Relaxed structures from a DFT study of Mo((CH3)3CN) adsorbed on Mo(110) precovered with 10.7 O per nm²

They can include metastable forms and reference structures, such as a clean host or a free molecule. Learned potentials proposed many of the starting structures, and made any amorphous part.

A slab (C4H9Mo65NO12), relaxed in rev-vdW-DF2 with the first 32 atoms held:
91
Lattice="10.9074 0 0 -3.6358 10.2836 0 0 0 27.5" pbc="T T F"
Mo 0 0 6
Mo 2.727 0 6
Mo 5.454 0 6
Mo 8.181 0 6
Mo -0.909 2.571 6
Mo 1.818 2.571 6
Mo 4.545 2.571 6
Mo 7.272 2.571 6
Mo -1.818 5.142 6
Mo 0.909 5.142 6
Mo 3.636 5.142 6
Mo 6.363 5.142 6
Mo -2.727 7.713 6
Mo 0 7.713 6
Mo 2.727 7.713 6
Mo 5.454 7.713 6
Mo 0.909 1.285 8.226
Mo 3.636 1.285 8.226
Mo 6.363 1.285 8.226
Mo 9.089 1.285 8.226
Mo 0 3.856 8.226
Mo 2.727 3.856 8.226
Mo 5.454 3.856 8.226
Mo 8.181 3.856 8.226
Mo -0.909 6.427 8.226
Mo 1.818 6.427 8.226
Mo 4.545 6.427 8.226
Mo 7.272 6.427 8.226
Mo -1.818 8.998 8.226
Mo 0.909 8.998 8.226
Mo 3.636 8.998 8.226
Mo 6.363 8.998 8.226
Mo 0.009 0.022 10.442
Mo 3.607 5.139 10.441
Mo -0.041 7.731 10.443
Mo 2.699 7.723 10.423
Mo 5.446 7.723 10.439
Mo 2.715 0.017 10.46
Mo 5.424 0.012 10.468
Mo 8.164 0.017 10.468
Mo 1.806 2.585 10.469
Mo 4.521 2.58 10.483
Mo 7.24 2.587 10.482
Mo 9.97 2.582 10.482
Mo 0.884 5.169 10.472
Mo 6.318 5.169 10.492
Mo 9.047 5.167 10.51
Mo 8.162 7.725 10.491
Mo 1.62 6.469 12.634
Mo 3.607 9.096 12.635
Mo 6.373 9.104 12.646
Mo 0.859 1.348 12.7
Mo 3.577 1.371 12.717
Mo 6.313 1.372 12.739
Mo 9.014 1.374 12.718
Mo -0.11 3.868 12.71
Mo 2.61 3.914 12.708
Mo 5.349 3.941 12.733
Mo 8.028 3.916 12.742
Mo -1.041 6.431 12.733
Mo 4.354 6.505 12.663
Mo 0.934 9.027 12.664
Mo -1.813 8.987 12.759
Mo 7.12 6.582 12.871
O -0.477 2.251 13.907
O 2.255 2.277 13.91
O 4.978 2.29 13.913
O 7.722 2.259 13.947
O -1.423 4.786 13.88
O 1.26 4.914 13.87
O 4.005 4.896 13.89
O 2.296 9.949 13.873
O -3.142 10.006 13.886
O -0.366 9.963 13.858
O 6.728 4.871 13.971
N -2.257 7.34 14.12
O 4.991 9.705 14.075
Mo 5.305 7.776 14.513
C -2.209 7.362 15.631
H -0.197 8.185 15.742
H 6.994 8.723 15.749
H 8.373 5.205 15.932
H -1.473 9.422 15.859
H -0.825 5.699 16.001
H 6.608 6.889 16.004
C -1.199 8.399 16.141
C 7.313 7.75 16.174
C -1.849 6 16.25
H -1.145 8.336 17.238
H -1.917 6.106 17.345
H 7.335 7.871 17.268
